DFT results

1. β-gallium oxide, lead substitutional on gallium (Pb_{Ga}), octahedrally coordinated Ga site, q = +1, without phonon-carrier scattering, orientation-averaged: PBEsol (partly with r²SCAN force constants) + T-matrix and Boltzmann transport (remark: the same calculation in r2SCAN missed its lab check on dopants that give free carriers; the defect's scattering is probably a little low) defect concentration giving Δκ_L/κ_L,0 = −10% at 300 K 2.6e+19 per cm³, defect concentration giving Δκ_L/κ_L,0 = −50% at 300 K 5.5e+20 per cm³
2. monoclinic IGZO (InGaZnO4) (P2/m), gallium–vacancy complex (Ga_{Zn}–V_{Zn}), ordered cation arrangement, net magnetization 1 μB (q = +2), 0 μB (q = +1): HISS + one-dimensional multiphonon theory with HSE06 coupling (remark: one charge is never the lowest (negative U); other routes probably dominate; such values missed their lab check badly, and real capture can be far faster) direct non-radiative multiphonon capture cross-section for electrons at 300 K, defect initially in charge state +2 1.1e-15 cm²
3. solid Sm(diglyme)(hfac)3, ordered representation of a disordered molecular crystal, in space group P21/c, primitive cell containing 4 formula units: rev-vdW-DF2 average samarium–oxygen bond length 2.464 Å, shortest intermolecular d(C···H) 2.70 Å, shortest intermolecular d(F···H) 2.43 Å, shortest intermolecular d(F···C) 3.07 Å
4. the aqueous cleavage of the Si-Si bond of Si(SiH3)(OH)2-SiH3 (a cluster model of silicon) by HF, 6 further explicit waters, etchant at 1 mol/L, an alternative to the lowest path found, associative path: r²SCAN-D4/SMD//B3LYP-D4 (remark: this method missed its lab check) activation free energy at 25 °C (largest rise from the reactants or any earlier minimum) 66.2 kJ/mol